With r²SCAN+rVV10, we obtain for SbSe2 (space group No. 12) an elastic constant (C46) of -7.6 GPa.
With r²SCAN+U, we obtain for Ba2NiTeO6 (space group Fm-3m) an elastic constant (C11) of 211 GPa, an elastic constant (C12) of 96.4 GPa and an elastic constant (C44) of 94.7 GPa.
Calculations on Pd2As (space group No. 36) with DFT (r2SCAN) yield an elastic constant (C44) of 31.8 GPa, an elastic constant (C55) of 55.0 GPa and an elastic constant (C66) of 24.3 GPa.
With DFT (r2SCAN), we obtain for BaAgCuS2 (space group No. 67) an elastic constant (C11) of 67.6 GPa, an elastic constant (C12) of 28.4 GPa, an elastic constant (C13) of 40.1 GPa, an elastic constant (C22) of 118 GPa, an elastic constant (C23) of 57.6 GPa and an elastic constant (C33) of 85.2 GPa.
Calculations on Hf3Ru2Pt (space group No. 123) with DFT (r2SCAN) yield an elastic constant (C11) of 319 GPa, an elastic constant (C12) of 120 GPa, an elastic constant (C13) of 171 GPa, an elastic constant (C33) of 251 GPa, an elastic constant (C44) of 70.1 GPa and an elastic constant (C66) of 67.3 GPa.
With DFT (r2SCAN), we obtain for Ti2FeCo3 (space group No. 166) an elastic constant (C11) of 282 GPa, an elastic constant (C12) of 110 GPa, an elastic constant (C13) of 97.4 GPa, an elastic constant (C33) of 300 GPa, an elastic constant (C44) of 58.8 GPa and an elastic constant (C14) of 27.1 GPa.
Calculations on BaSr2S3 (space group No. 71) with r²SCAN+rVV10 yield an elastic constant (C44) of 23.4 GPa, an elastic constant (C55) of 49.6 GPa and an elastic constant (C66) of 23.4 GPa.
Calculations on VO(AsO4) (space group No. 14) with DFT (r2SCAN) yield an elastic constant (C46) of -2.0 GPa.
Calculations on La4RhTe2Se (space group No. 10) with r²SCAN+rVV10 yield an elastic constant (C46) of 13.8 GPa.
With r²SCAN+rVV10, we obtain for Ag3SnSe2S2 (space group No. 5) an elastic constant (C44) of 16.6 GPa, an elastic constant (C55) of 8.6 GPa, an elastic constant (C66) of 15.1 GPa, an elastic constant (C15) of -4.9 GPa, an elastic constant (C25) of -0.7 GPa and an elastic constant (C35) of 4.6 GPa.
Calculations on CH6N6O5 (space group No. 2) with r²SCAN+rVV10 yield an elastic constant (C45) of -1.1 GPa, an elastic constant (C46) of -0.2 GPa and an elastic constant (C56) of -1.3 GPa.
Calculations on SrCa19 (space group P4/mmm) with DFT (r2SCAN) yield an elastic constant (C11) of 22.0 GPa, an elastic constant (C12) of 15.2 GPa, an elastic constant (C13) of 15.1 GPa, an elastic constant (C33) of 22.4 GPa, an elastic constant (C44) of 16.4 GPa and an elastic constant (C66) of 16.4 GPa.
Calculations on Tl4Ta2S11 (space group P-1) with r²SCAN+rVV10 yield an elastic constant (C44) of 8.2 GPa, an elastic constant (C55) of 11.0 GPa, an elastic constant (C66) of 12.5 GPa, an elastic constant (C14) of -4.0 GPa, an elastic constant (C15) of 2.4 GPa and an elastic constant (C16) of -1.9 GPa.
With DFT (r2SCAN), we obtain for LaTiPd6 (space group No. 123) an elastic constant (C11) of 215 GPa, an elastic constant (C12) of 114 GPa, an elastic constant (C13) of 112 GPa, an elastic constant (C33) of 214 GPa, an elastic constant (C44) of 62.9 GPa and an elastic constant (C66) of 72.1 GPa.
With DFT (r2SCAN), we obtain for W2RhIr2B5 (space group No. 44) an elastic constant (C11) of 609 GPa, an elastic constant (C12) of 156 GPa, an elastic constant (C13) of 150 GPa, an elastic constant (C22) of 640 GPa, an elastic constant (C23) of 219 GPa and an elastic constant (C33) of 512 GPa.
With r²SCAN+rVV10, we obtain for C18H32Cl2N12O4Zn (space group No. 2) an elastic constant (C44) of 5.2 GPa, an elastic constant (C55) of 8.1 GPa, an elastic constant (C66) of 3.7 GPa, an elastic constant (C14) of -2.2 GPa, an elastic constant (C15) of 5.4 GPa and an elastic constant (C16) of 1.4 GPa.
Calculations on Sr2BiNiO6 (space group No. 87) with r²SCAN+U yield an elastic constant (C11) of 223 GPa, an elastic constant (C12) of 91.7 GPa, an elastic constant (C13) of 94.6 GPa, an elastic constant (C33) of 178 GPa, an elastic constant (C44) of 48.1 GPa and an elastic constant (C66) of 86.1 GPa.
Calculations on Pd2AgSe (space group No. 63) with DFT (r2SCAN) yield an elastic constant (C44) of 36.2 GPa, an elastic constant (C55) of 51.3 GPa and an elastic constant (C66) of 13.9 GPa.
With DFT (r2SCAN), we obtain for La2RuZn6 (space group No. 12) an elastic constant (C44) of 45.2 GPa, an elastic constant (C55) of 39.1 GPa, an elastic constant (C66) of 32.7 GPa, an elastic constant (C15) of -12.6 GPa, an elastic constant (C25) of 20.0 GPa and an elastic constant (C35) of -12.5 GPa.
Calculations on SrPdGa2Si (space group No. 44) with DFT (r2SCAN) yield an elastic constant (C11) of 135 GPa, an elastic constant (C12) of 42.6 GPa, an elastic constant (C13) of 59.2 GPa, an elastic constant (C22) of 138 GPa, an elastic constant (C23) of 54.1 GPa and an elastic constant (C33) of 143 GPa.
With r²SCAN+rVV10, we obtain for Tl3SbSe3 (space group No. 198) an elastic constant (C11) of 45.0 GPa, an elastic constant (C12) of 14.3 GPa and an elastic constant (C44) of 8.1 GPa.
With DFT (r2SCAN), we obtain for Ti3Ni2Si4 (space group C2/m) an elastic constant (C46) of -12.4 GPa.
Calculations on Sr2(Se2O5)(SeO3) (space group No. 2) with DFT (r2SCAN) yield an elastic constant (C24) of 3.3 GPa, an elastic constant (C25) of -4.3 GPa, an elastic constant (C26) of 1.2 GPa, an elastic constant (C34) of 2.2 GPa, an elastic constant (C35) of -2.3 GPa and an elastic constant (C36) of 2.2 GPa.
Calculations on shandite-type Ni3Pb2Se2 with DFT (r2SCAN) yield an elastic constant (C11) of 87.8 GPa, an elastic constant (C12) of 53.9 GPa, an elastic constant (C13) of 52.3 GPa, an elastic constant (C33) of 102 GPa, an elastic constant (C44) of 37.9 GPa and an elastic constant (C14) of -4.2 GPa.
With DFT (r2SCAN), we obtain for ZnInF4 (space group No. 1) an elastic constant (C11) of 110 GPa, an elastic constant (C12) of 83.6 GPa, an elastic constant (C13) of 62.2 GPa, an elastic constant (C22) of 176 GPa, an elastic constant (C23) of 63.4 GPa and an elastic constant (C33) of 110 GPa.
Calculations on BaSrZnP2 (space group No. 36) with r²SCAN+rVV10 yield an elastic constant (C11) of 107 GPa, an elastic constant (C12) of 34.4 GPa, an elastic constant (C13) of 29.8 GPa, an elastic constant (C22) of 84.4 GPa, an elastic constant (C23) of 39.0 GPa and an elastic constant (C33) of 56.8 GPa.
Calculations on LaCoSeO6 (space group No. 149) with r²SCAN+U yield an elastic constant (C11) of 294 GPa, an elastic constant (C12) of 135 GPa, an elastic constant (C13) of 105 GPa, an elastic constant (C33) of 238 GPa, an elastic constant (C44) of 63.5 GPa and an elastic constant (C15) of -30.5 GPa.
With DFT (r2SCAN), we obtain for CaYRh2 (space group No. 123) an elastic constant (C11) of 147 GPa, an elastic constant (C12) of 67.0 GPa, an elastic constant (C13) of 61.0 GPa, an elastic constant (C33) of 134 GPa, an elastic constant (C44) of 34.4 GPa and an elastic constant (C66) of 35.4 GPa.
With r²SCAN+rVV10, we obtain for Ca4SnTe5 (space group No. 139) an elastic constant (C11) of 78.2 GPa, an elastic constant (C12) of 37.8 GPa, an elastic constant (C13) of 12.5 GPa, an elastic constant (C33) of 101 GPa, an elastic constant (C44) of 18.0 GPa and an elastic constant (C66) of 46.2 GPa.
With r²SCAN+rVV10, we obtain for Mg3SnTe4 (space group I-42m) (remark: elastically unstable) an elastic constant (C11) of 40.9 GPa, an elastic constant (C12) of 31.6 GPa, an elastic constant (C13) of 31.9 GPa, an elastic constant (C33) of 40.5 GPa, an elastic constant (C44) of -7.1 GPa and an elastic constant (C66) of 3.5 GPa.
With r²SCAN+rVV10, we obtain for TaNi2TeSe2 (space group No. 11) an elastic constant (C11) of 31.2 GPa, an elastic constant (C12) of 23.9 GPa, an elastic constant (C13) of 25.1 GPa, an elastic constant (C22) of 116 GPa, an elastic constant (C23) of 36.2 GPa and an elastic constant (C33) of 99.1 GPa.
Calculations on Sr3CuFe2O8 (space group No. 25) with r²SCAN+U yield an elastic constant (C44) of 41.4 GPa, an elastic constant (C55) of 90.9 GPa and an elastic constant (C66) of 101 GPa.